Simulation summary

## K1 Nb3 O8 (space group No. 63)
DFT (r2SCAN) results
mean surface energy of the equilibrium shape: 0.46 J/m²
share of the equilibrium shape on its main form of face: 54 %
flatness of the equilibrium shape: 3.02
elongation of the equilibrium shape: 1.06
sphericity of the equilibrium shape: 0.76
formation energy of a 5 nm particle: -2.784 eV per atom

## Al8 Bi2 O15 (space group No. 15)
DFT (r2SCAN) results
mean surface energy of the equilibrium shape: 1.22 J/m²
share of the equilibrium shape on its main form of face: 41 %
flatness of the equilibrium shape: 1.43
elongation of the equilibrium shape: 1.01
sphericity of the equilibrium shape: 0.87
formation energy of a 5 nm particle: -2.780 eV per atom

## Zn3Ga10As4Te12 (space group P-43n)
r2SCAN+rVV10 results
mean surface energy of the equilibrium shape: 0.54 J/m²
share of the equilibrium shape on its main form of face: 98 %
flatness of the equilibrium shape: 1
elongation of the equilibrium shape: 1
sphericity of the equilibrium shape: 0.91
formation energy of a 5 nm particle: -0.311 eV per atom

## Mg1 Nb2 O4 (space group No. 58)
DFT (r2SCAN) results
mean surface energy of the equilibrium shape: 1.77 J/m²
share of the equilibrium shape on its main form of face: 31 %
flatness of the equilibrium shape: 1.14
elongation of the equilibrium shape: 1.01
sphericity of the equilibrium shape: 0.93
formation energy of a 5 nm particle: -2.592 eV per atom

## Sr4Au7 (space group P2/m)
r2SCAN+rVV10 results
mean surface energy of the equilibrium shape: 0.78 J/m²
share of the equilibrium shape on its main form of face: 28 %
flatness of the equilibrium shape: 1.54
elongation of the equilibrium shape: 1.08
sphericity of the equilibrium shape: 0.91
formation energy of a 5 nm particle: -0.558 eV per atom

## Th3As4 (space group I-43d)
r2SCAN+rVV10 results
mean surface energy of the equilibrium shape: 1.38 J/m²
flatness of the equilibrium shape: 1
elongation of the equilibrium shape: 1
sphericity of the equilibrium shape: 0.98
formation energy of a 5 nm particle: -1.303 eV per atom

## C4 N2 Th1 Zr5 (space group No. 11)
DFT (r2SCAN) results
mean surface energy of the equilibrium shape: 1.03 J/m²
share of the equilibrium shape on its main form of face: 53 %
flatness of the equilibrium shape: 2.25
elongation of the equilibrium shape: 1.01
sphericity of the equilibrium shape: 0.75
formation energy of a 5 nm particle: -1.118 eV per atom

## Gd1 Hf1 K1 O4 (space group No. 113)
DFT (r2SCAN) results
mean surface energy of the equilibrium shape: 0.60 J/m²
share of the equilibrium shape on its main form of face: 63 %
flatness of the equilibrium shape: 3.47
elongation of the equilibrium shape: 1
sphericity of the equilibrium shape: 0.71
formation energy of a 5 nm particle: -3.242 eV per atom

## Hf1 O6 Ti2 (space group No. 141)
DFT (r2SCAN) results
mean surface energy of the equilibrium shape: 0.76 J/m²
share of the equilibrium shape on its main form of face: 93 %
flatness of the equilibrium shape: 1
elongation of the equilibrium shape: 1.49
sphericity of the equilibrium shape: 0.84
formation energy of a 5 nm particle: -3.368 eV per atom

## As2 Cd1 Sn1 (space group No. 156)
r2SCAN+rVV10 results
remark: with most of the surface rearranged
mean surface energy of the equilibrium shape: 0.51 J/m²
share of the equilibrium shape on its main form of face: 26 %
flatness of the equilibrium shape: 1.03
elongation of the equilibrium shape: 1
sphericity of the equilibrium shape: 0.93
formation energy of a 5 nm particle: 0.017 eV per atom

## CsHf6O2N7 (space group C2/m)
r2SCAN+rVV10 results
mean surface energy of the equilibrium shape: 0.71 J/m²
share of the equilibrium shape on its main form of face: 66 %
flatness of the equilibrium shape: 4.27
elongation of the equilibrium shape: 1.02
sphericity of the equilibrium shape: 0.63
formation energy of a 5 nm particle: -1.996 eV per atom

## O5 Si1 Sr3 (space group No. 130)
r2SCAN+rVV10 results
mean surface energy of the equilibrium shape: 1.27 J/m²
share of the equilibrium shape on its main form of face: 46 %
flatness of the equilibrium shape: 1
elongation of the equilibrium shape: 1.21
sphericity of the equilibrium shape: 0.94
formation energy of a 5 nm particle: -3.142 eV per atom

## Mg1 O4 W1 (space group No. 60)
DFT (r2SCAN) results
mean surface energy of the equilibrium shape: 0.65 J/m²
share of the equilibrium shape on its main form of face: 44 %
flatness of the equilibrium shape: 1.26
elongation of the equilibrium shape: 1.34
sphericity of the equilibrium shape: 0.87
formation energy of a 5 nm particle: -2.548 eV per atom

## CsSc20S22 (space group Pmm2)
r2SCAN+rVV10 results
mean surface energy of the equilibrium shape: 0.55 J/m²
share of the equilibrium shape on its main form of face: 63 %
flatness of the equilibrium shape: 3.13
elongation of the equilibrium shape: 1
sphericity of the equilibrium shape: 0.70
formation energy of a 5 nm particle: -2.002 eV per atom

## O1 Zr3 (space group No. 182)
DFT (r2SCAN) results
mean surface energy of the equilibrium shape: 1.82 J/m²
flatness of the equilibrium shape: 1
elongation of the equilibrium shape: 1.06
sphericity of the equilibrium shape: 0.95
formation energy of a 5 nm particle: -1.256 eV per atom

## Ba1 In2 O4 (space group No. 227)
DFT (r2SCAN) results
mean surface energy of the equilibrium shape: 0.82 J/m²
share of the equilibrium shape on its main form of face: 58 %
flatness of the equilibrium shape: 1
elongation of the equilibrium shape: 1
sphericity of the equilibrium shape: 0.94
formation energy of a 5 nm particle: -2.000 eV per atom